NaCoGeO4 [P2/c] was studied in DFT-r2SCAN, where its bulk modulus K equals 98 GPa. Ti$_{2}$N$_{2}$ClF [P2$_{1}$/m, #11] was studied in r2SCAN+rVV10, where its bulk modulus K equals 53 GPa.